Crystal; Space group; Case; Functional; Shortest H-Pd interatomic distance [Å]; Shortest H-Si interatomic distance [Å]; d(H–nearest ideal Pd site) [Å]; Jump length λ of the hydrogen atom [Å]
Pd₂Si; P6̄2m, #189; Hᵢ diffusion, rate-limiting transition state for 3D diffusion, H with 2 Pd and 1 Si neighbors; r2SCAN; 1.74; 1.77; 1.52; 1.71